Within r²SCAN, tetragonal Pt₅SiSb (P4/mmm, tetragonal) is found to have a net magnetic moment μ of 0.00 μ_B/atom.

Within r²SCAN, hexagonal AlN (P6₁22, hexagonal) is found to have a net magnetic moment μ of 0.00 μ_B/atom.

LiSr4CeCd4P7 (R3m) was studied in r²SCAN, where its net magnetic moment μ equals 0.00 μ_B/atom.

cubic Tb₁₂CuAl₃ (Im3̄m, cubic) was studied in r²SCAN (remark: 4f moments left out; the magnetic order is undecided), where its net magnetic moment μ equals 0.14 μ_B/atom.

Within r2SCAN+U, trigonal Mg₆Ni₅O₁₂ (P3₁, trigonal) is found to have a net magnetic moment μ of 0.00 μ_B/atom.

Zr2Nb3Co4CuSn5 (I-4m2) was studied in r²SCAN, where its net magnetic moment μ equals 0.00 μ_B/atom.

triclinic Al₄GeSe₃S (P1, triclinic) was studied in r2SCAN+rVV10, where its net magnetic moment μ equals 0.00 μ_B/atom.

Within rev-vdW-DF2, Sb2S3 (R-3m) is found to have a net magnetic moment μ of 0.00 μ_B/atom.

Within r2SCAN+rVV10, triclinic V₇SbO₂₀ (P1, triclinic) is found to have a net magnetic moment μ of 0.00 μ_B/atom.

Within r²SCAN, tetragonal BaPd₄Sb₄ (I4/m, tetragonal) is found to have a net magnetic moment μ of 0.00 μ_B/atom.

Within r²SCAN, SnNb3O8 (Pmmm) is found to have a net magnetic moment μ of 0.00 μ_B/atom.

tetragonal LuVNi₂SnGe (P4̄m2, tetragonal) was studied in HSE06, where its net magnetic moment μ equals 0.07 μ_B/atom.

tetragonal TlAgO₂ (I4/mmm, tetragonal) was studied in r²SCAN, where its net magnetic moment μ equals 0.00 μ_B/atom.

trigonal CdSiTe₃ (P3̄1m, trigonal) was studied in r2SCAN+D3, where its net magnetic moment μ equals 0.00 μ_B/atom.

Within r²SCAN, LaTa2O6 (Pnma) is found to have a net magnetic moment μ of 0.00 μ_B/atom.

Within r²SCAN, monoclinic La₃Lu₅Pd₄ (Pm, monoclinic) is found to have a net magnetic moment μ of 0.00 μ_B/atom.

Within r²SCAN, tetragonal Ni₃PtZn₄ (I4/mmm, tetragonal) is found to have a net magnetic moment μ of 0.00 μ_B/atom.

MgCdI4 (R-3m) was studied in HSE06+D3, where its net magnetic moment μ equals 0.00 μ_B/atom.

trigonal PbLa₄Ti₄O₁₅ (P3̄c1, trigonal) was studied in PBEsol, where its net magnetic moment μ equals 0.00 μ_B/atom.

Within r²SCAN, orthorhombic HfSnTe₃ (Fddd, orthorhombic) is found to have a net magnetic moment μ of 0.00 μ_B/atom.

orthorhombic RbAg₂Au₃ (Cmmm, orthorhombic) was studied in r²SCAN, where its net magnetic moment μ equals 0.00 μ_B/atom.

Within PBEsol, tetragonal Pd₃BeZn₂ (P4/mmm, tetragonal) is found to have a net magnetic moment μ of 0.00 μ_B/atom.

Within r2SCAN+U, NiHfO3 (R-3) is found to have a net magnetic moment μ of 0.00 μ_B/atom.

tetragonal Hf₃Si (P4₂/n, tetragonal) was studied in r²SCAN, where its net magnetic moment μ equals 0.00 μ_B/atom.

ternary skutterudite Co₂Ge₃Te₃ was studied in r²SCAN, where its net magnetic moment μ equals 0.00 μ_B/atom.

Within r²SCAN, hexagonal ZrRhSn (P6̄2c, hexagonal) is found to have a net magnetic moment μ of 0.00 μ_B/atom.

Within r²SCAN, cubic V₂W (Fd3̄m, cubic) is found to have a net magnetic moment μ of 0.00 μ_B/atom.

Within HSE06, monoclinic ThTi₃O₈ (P2/c, monoclinic) is found to have a net magnetic moment μ of 0.00 μ_B/atom.

Within r²SCAN, Ta4CN3 (P-6m2) is found to have a net magnetic moment μ of 0.00 μ_B/atom.

Within r2SCAN+rVV10, monoclinic Bi₃SbSe₃ (P2₁/m, monoclinic) is found to have a net magnetic moment μ of 0.00 μ_B/atom.

Within PBEsol, orthorhombic NbRuB₂ (Pmc2₁, orthorhombic) is found to have a net magnetic moment μ of 0.00 μ_B/atom.

Within r²SCAN, monoclinic Cu₂SiTe₃ (Cc, monoclinic) is found to have a net magnetic moment μ of 0.00 μ_B/atom.